DFT results

formula  space group  case  theory  remark  result
amorphous InGaZnO4 generated with a cooling rate of 270 K/ps  -  O atom (bonded to 2 In and 1 Ga; 3.69 Å from the defect) at interstitial H (charge -1; as a hydroxyl; nearest metals Zn at 2.4 Å, Ga at 2.4 Å, Ga at 2.8 Å, Ga at 3.4 Å and Ga at 3.6 Å)  HSE06 on r²SCAN geometries  such values missed their lab check; a learned potential made the glass; metals trap two of the electrons, and in HSE06 such forms are almost never as stable as charge +1; includes a lasting rearrangement of the glass; the sign means little, as η is near 1  quadrupole coupling C_Q of ¹⁷O -4.79 MHz
α-quartz SiO2  -  Ge replacing Si adjacent to the O self-interstitial (Ge_{Si}–O_{i}), charge 0  r²SCAN  -  Bader charge of O (one atom 1.0 Å from the defect's centre) -0.67 e; Bader charge of O (one atom 1.3 Å from the defect's centre) -0.81 e; Bader charge of O (one atom 2.1 Å from the defect's centre) -1.44 e; Bader charge of O (one atom 2.2 Å from the defect's centre) -1.45 e; Bader charge of Si (one atom 2.5 Å from the defect's centre) 3.24 e; Bader charge of O (one atom 2.8 Å from the defect's centre) -1.44 e
a-HfO2 with an OH site density of 6.7 sites/nm²  -  tetrakis(dimethylamido)hafnium adsorbed on a full inhibitor layer of ethanethiol (bound by EtSH + OH* → C2H5S* + H2O; 3.3 per nm²), less one molecule per cell,, 1.19 nm² cell  transition-state theory on optB88-vdW//r²SCAN+rVV10  not checked against measurements; one patch of a glass that a learned potential made; with estimated vibrations  Arrhenius activation energy of molecular desorption (250 °C) 1.38 eV; log10 of the rate constant of molecular desorption in s⁻¹ (150 °C) 2.7; log10 of the rate constant of molecular desorption in s⁻¹ (250 °C) 5.8; log10 of the rate constant of molecular desorption in s⁻¹ (350 °C) 7.9
Ru(0001) with O adatoms occupying 25% of the hcp hollow sites in a (2×2) array  -  reaction Hf(NEtMe)4 → Hf(NEtMe)3* + NEtMe* (Hf(NEtMe)4 = tetrakis(ethylmethylamido)hafnium), 1.01 nm² cell  rev-vdW-DF2//r²SCAN+rVV10  r2SCAN+rVV10 missed its lab check on barriers; crowded by its periodic images  activation barrier (from the adsorbed state) 0.14 eV; transition-state energy (relative to the separated reactants) -2.38 eV
Si(100)-(2×1), with one H on each dimer atom, then modified (H replaced by F: 0.8 per nm²)  -  recoil ejection of F from the surface, kick along the outward normal to the F atom, which has 1 F-Si bond to the surface and is outermost, 1.18 nm² cell at 0 K  r²SCAN  on a coarse k-mesh that may miss the band edges  calculated band gap of the slab (before the kick) 1.68 eV
Rh(C2H4)2(acac) adsorbed on Rh(111) precovered with 23.5 B per nm²  -  1.57 nm² cell, acac: acetylacetonate  rev-vdW-DF2  an adsorbed state may be short-lived; the layer has a lower arrangement that the search missed; the search may have missed a lower arrangement of the layer  net Bader charge on the adsorbate 0.09 e; work function change on adsorption -1.19 eV; highest harmonic wavenumber of the adsorbate 3135 cm-1
m-ZrO2(-111) hydroxylated with 4.5 bridging OH nm⁻²  -  reaction O-H* + RuO4 → O-RuO3(OH)*, 1.33 nm² cell, gas at 10 Pa  transition-state theory on r²SCAN+rVV10  this method missed its lab check on sticking probabilities; includes a rearrangement of the surface  Arrhenius activation energy of the reaction from the adsorbed state (250 °C) 0.92 eV; log10 of the prefactor of the reaction from the adsorbed state in s⁻¹ (250 °C) 13.2; log10 of the rate constant of the reaction from the adsorbed state in s⁻¹ (250 °C) 4.4; log10 of the forward rate per site in s⁻¹, ignoring the reverse reaction (250 °C) 3.8
gaseous Re(NH2)  -  name: amidorhenium  binary-encounter-Bethe (BEB) theory on Hartree-Fock orbitals with an ωB97M-V threshold  not checked against measurements; Hartree-Fock's electronic state may differ from DFT's  total electron-impact ionization cross section at 50 eV 8.15 Å²; total electron-impact ionization cross section at 70 eV 8.31 Å²; total electron-impact ionization cross section at 100 eV 7.94 Å²; total electron-impact ionization cross section at 200 eV 6.24 Å²; total electron-impact ionization cross section at 500 eV 3.66 Å²; total electron-impact ionization cross section at 1000 eV 2.22 Å²
reaction MoCp(CO)2(NO)(g) + 11 N2O(g) → Mo(s) + 7 CO2(g) + 5/2 H2(g) + 23/2 N2(g)  -  -  RPBE//rev-vdW-DF2  this method missed its lab check, putting depositions too far uphill  electronic reaction energy -27.87 eV; reaction free energy with each gas at 1 bar (200 °C) -34.67 eV; reaction free energy with each gas at 1 bar (300 °C) -35.90 eV; reaction free energy with each gas at 1 bar (400 °C) -37.15 eV
elementary step MoCl4* + H* → MoCl3* + HCl* on hexagonal MoSi2(10-11) with Si termination  -  -  harmonic transition-state theory on RPBE//rev-vdW-DF2  the surface itself rearranges; the saddle is only one stage's, and another may be higher; DFT didn't follow the whole path  log10 of the forward rate constant in s⁻¹ (200 °C, per site at unit coverages) 1.2; log10 of the forward rate constant in s⁻¹ (300 °C, per site at unit coverages) 3.2; log10 of the forward rate constant in s⁻¹ (400 °C, per site at unit coverages) 4.6; log10 of the backward rate constant in s⁻¹ (300 °C, per site at unit coverages) 4.5
pristine (100) surface of TiN  -  (2,4-dimethylpentadienyl)(ethylcyclopentadienyl)ruthenium adsorbed on a full inhibitor layer of butylphosphonic acid (bound by BuPO3H2 → PC4H10O3* + ½ H2; 5.6 per nm²), 1.78 nm² cell, gas at 10 Pa  transition-state theory on optB88-vdW//r²SCAN+rVV10  not checked against measurements; its electronic state is in doubt; with estimated vibrations  log10 of the equilibrium fractional coverage by the intact molecule, ignoring reactions (250 °C) -10.0
bare α-Al2O3 (0001) substrate  -  surface O atom (bonded to 3 Al, and to Si of the adsorbate; 0.1 Å below the adsorbate-free surface's top heavy atom; one of 3 alike) beside reacted SiH2 (split into Si (on O) and 2 × H (on Al)), coverage 0.73 per nm²  r²SCAN+rVV10  other products may be lower  shortest bond length O-Al 1.89 Å; longest bond length O-Al 2.10 Å; bond length O-Si (to the adsorbate) 1.80 Å
first transition state in the aqueous cleavage of the B-O bond of B(OH)F-OSi(OH)3 (a cluster model of borosilicate glass) by acid hydrolysis with H3O⁺  -  3 further explicit waters, etchant at 1 mol/L, associative path; at this point: B-O forms  B3LYP-D4/C-PCM  -  B-O distance (bond to the leaving group) 1.371 Å; magnitude of the imaginary frequency 223 cm-1; B-O distance (forming bond) 2.003 Å; angle between the forming bond and the bond to the leaving group 99 degrees
(11-24) twin boundary of WC (WC structure)  -  -  RPBE  not checked against measurements; a lower structure may exist  work of separation 4.39 J/m²
a-Ta2O5 with an OH site density of 4.7 sites/nm²  -  reaction O-H* + HfCl4 → O-HfCl3* + HCl at a full inhibitor layer of trimethoxy(propyl)silane (bound by Si(nPr)(OMe)3 + H* → SiC5H13O2* + CH4O; 1.6 per nm²), less one molecule per cell,, 1.27 nm² cell  ωB97M-V//r²SCAN+rVV10  not checked against measurements; one patch of a glass that a learned potential made; the slab has a lower form  transition-state energy (relative to the separated reactants) -1.31 eV; activation barrier (from the adsorbed state) 0.63 eV; shift of the transition-state energy by the inhibitor (inhibited less uninhibited surface, each at its best site) 0.06 eV; reaction energy (from the separated reactants to the separated products) -1.74 eV
YAG (Y3Al5O12)  Ia-3d  interstitial Si  HSE06  -  distance from the Si atom to its nearest neighbour, O (charge +4) 1.59 Å; distance from the Si atom to its nearest neighbour, O (charge +2) 1.64 Å; distance from the Si atom to its nearest neighbour, O (charge 0) 1.70 Å